Simulation summary

MACE-MPA-0+D3(BJ) (machine-learned potential) run on Mg2CdZnTe4 (magnesium cadmium zinc telluride) (Cm) finished: ΔEf = -0.57 eV atom⁻¹
HSE06 run on Al3P2Sb (P-4m2) finished: ΔEf = -0.53 eV atom⁻¹
HSE06 run on PbGeSi6 (Amm2) (remark: doubtful: it includes the strain energy of another functional's geometry) finished: ΔEf = 0.18 eV atom⁻¹
PBEsol+SOC run on Rb2GeCl5Br (I4mm) (remark: doubtful: it includes the strain energy of another functional's geometry) finished: ΔEf = -1.41 eV atom⁻¹
MACE-MPA-0 (machine-learned potential) run on Ni2GaAl (P4/mmm) finished: ΔEf = -0.52 eV atom⁻¹
PBEsol run on TiReSi (titanium rhenium silicide) (P-62m) finished: ΔEf = -0.78 eV atom⁻¹
PET-OMat-S (machine-learned potential) run on ScInN2 (scandium indium nitride) (Pmm2) finished: ΔEf = -0.82 eV atom⁻¹
LDA run on intermetallic PtNiCuAl3 (P4mm) finished: ΔEf = -0.63 eV atom⁻¹
MACE-MPA-0 (machine-learned potential) run on Ti6In2N (titanium indium nitride) (P4/mmm) finished: ΔEf = -0.55 eV atom⁻¹
PBEsol run on Zn2PtAg (P4/mmm) finished: ΔEf = -0.32 eV atom⁻¹
PBEsol run on Sr8RuIr3 (Pm-3m) finished: ΔEf = 0.13 eV atom⁻¹
r2SCAN run on CsRbCaF4 (cesium rubidium calcium fluoride) (I4mm) finished: ΔEf = -3.48 eV atom⁻¹
PET-OMAD-S (machine-learned potential) run on intermetallic PdAlSn (F-43m) finished: ΔEf = -0.53 eV atom⁻¹
HSE06 run on Sr2NiAuP2 (strontium nickel gold phosphide) (P-6m2) finished: ΔEf = -0.91 eV atom⁻¹
LDA run on Ru4NiPd3Si4 (ruthenium nickel palladium silicide) (I-42m) (remark: doubtful: it includes the strain energy of another functional's geometry) finished: ΔEf = -0.35 eV atom⁻¹
rVV10 run on Ru4S3OCl4 (P3m1) finished: ΔEf = -0.56 eV atom⁻¹
MS0 run on Li5PO (P4/mmm) finished: ΔEf = -1.14 eV atom⁻¹
MACE-MPA-0 (machine-learned potential) run on Ir3Au (R-3m) finished: ΔEf = 0.17 eV atom⁻¹
HSE06 run on intermetallic TiV6Ga (Amm2) (remark: doubtful: it includes the strain energy of another functional's geometry) finished: ΔEf = -0.12 eV atom⁻¹
r2SCAN run on Ba4NaCuO6 (barium sodium copper oxide) (C2/m) finished: ΔEf = -2.26 eV atom⁻¹
SevenNet-l3i5 (machine-learned potential) run on SrAu2O2 (strontium gold oxide) (I41/amd) finished: ΔEf = -1.14 eV atom⁻¹
BEEF-vdW run on intermetallic HfTaCu (P4/mmm) finished: ΔEf = 0.04 eV atom⁻¹
r2SCAN+D3(BJ) run on Ag2ZnSiTe4 (I-42m) (remark: doubtful: it includes the strain energy of another functional's geometry) finished: ΔEf = -0.17 eV atom⁻¹
MS-B86bl run on Cd2Hg3Te5 (cadmium mercury telluride) (R3m) finished: ΔEf = -0.31 eV atom⁻¹
TM run on Ta4CN3 (Pm) finished: ΔEf = -0.81 eV atom⁻¹
rev-vdW-DF2 run on intermetallic Zr3PtGa5 (P-62m) finished: ΔEf = -0.66 eV atom⁻¹
LDA run on intermetallic Hf2Ir (I4/mmm) finished: ΔEf = -0.71 eV atom⁻¹
PBEsol run on TiCu3S4 (P-43m) finished: ΔEf = -0.67 eV atom⁻¹
SCAN run on Zr2N (zirconium nitride) (P-3m1) (remark: doubtful: it includes the strain energy of another functional's geometry) finished: ΔEf = -1.39 eV atom⁻¹
r2SCAN run on intermetallic Ag4SnBi (P4/mmm) finished: ΔEf = 0.12 eV atom⁻¹
rev-vdW-DF2 run on RbLiSe (rubidium lithium selenide) (P4/nmm) finished: ΔEf = -1.25 eV atom⁻¹
LDA run on Zr4SnGe (zirconium tin germanide) (Imma) (remark: doubtful: it includes the strain energy of another functional's geometry) finished: ΔEf = -0.60 eV atom⁻¹